| Crystal | Case | Theory | Remark | Electron affinity (from the bulk band edge, mean of both faces) [eV] |
|---|---|---|---|---|
| slab model of the cubic HfO₂ (111) surface (Fm-3m, free-standing, 3 cation layers) | clean surface, symmetry-constrained | r2SCAN+rVV10 | not checked against measurements; keeps its phase only while its symmetry is held; the k-mesh can miss a band edge | 2.85 |